Crystal & Space group & Case & Functional & Remark & Result \\
\hline
amorphous In-Ga-Zn oxide (In:Ga:Zn = 2:1:3) & - & O atom (bonded to 4 Zn; 3.06 Å from the defect) at an O vacancy (charge 0; the missing O was bonded to 1 Ga and 3 Zn; nearest metals Ga at 1.6 Å, Zn at 1.7 Å, Zn at 1.9 Å, Zn at 2.4 Å and Zn at 3.4 Å) & r²SCAN & such values missed their lab check; a learned potential made the glass & quadrupole coupling C_Q of ¹⁷O -2.52 MHz; field-gradient asymmetry η 0.69 \\
monoclinic HfO2 & P21/c & Si on Hf's site next to Si on Hf's site, net spin 1 μB at charge -1 and 0 μB at charge -2 & DD-r2SCAN & one charge is never the lowest (negative U) & transition level above valence band (-1/-2) 5.39 eV; transition level below conduction band (-1/-2) 1.19 eV \\
a-InGaZnO$_4$ obtained at a quenching rate of 3 K ps⁻¹ & - & Zn atom (bonded to 5 O; 3.71 Å from the defect) at an O vacancy (charge +2; the missing O was bonded to 2 In, 1 Ga and 1 Zn; nearest metals Zn at 2.3 Å, Ga at 2.3 Å, In at 2.4 Å, In at 2.4 Å and Zn at 3.7 Å) & LAK on r2SCAN geometries & such values missed their lab check; a learned potential made the glass & quadrupole coupling C_Q of ⁶⁷Zn -14.9 MHz \\
CHOH adsorbed on Ru(10$\bar{1}$5) with a precoverage of 8.9 CO nm⁻² & - & 1.35 nm² of surface per periodic cell & rev-vdW-DF2 & the search may have missed a lower arrangement of the layer & shortest bond from adsorbate C to surface Ru 2.08 Å; shortest bond from adsorbate O to surface Ru 2.22 Å; C-H bond length within the adsorbate 1.10 Å; C-O bond length within the adsorbate 1.41 Å; O-H bond length within the adsorbate 0.99 Å \\
Ge(100)-(2×1), with one H on each dimer atom, after replacing 6.3 H per nm² by Br & - & removal of one surface atom as GeBr2(g), 1.28 nm² cell & r2SCAN+rVV10 & not checked against measurements; an upper bound & removal energy (at the easiest site found, with any ligands taken from the surface) 3.82 eV \\
rutile (TiO$_2$) & - & Rh$_{Ti}$, net moment 2 μB in the +1 state and 1 μB in the 0 state, metastable atomic configuration in the +1 and 0 states & r2SCAN + one-dimensional multiphonon theory with HSE06 coupling & depends on the cell's size; the host also self-traps holes; other routes probably dominate; such values missed their lab check badly, and real capture can be far faster & direct multiphonon capture cross-section at 300 K (hole capture at charge 0) 2.3e-17 cm² \\
Br/Ag(111) with 10.4 Br atoms nm⁻² adsorbed on the originally clean surface & - & removal of one surface atom as Ag(g), simulation cell with a 0.86 nm² cross-section parallel to the surface & r2SCAN+rVV10 & not checked against measurements; a rebuilt layer, which a real surface needn't reach; an upper bound & removal energy (at the easiest site found, with any ligands taken from the surface) 3.61 eV \\
3C-SiC & - & H$_{i}$-B$_{C}$ pair, 3C polytype, charge 0, C2v symmetry, local vibrational mode: the 3rd highest of 3, in a phonon gap & HSE06 at r2SCAN's lattice & its lab check passed, but had no case like this & harmonic wavenumber 727 cm-1 \\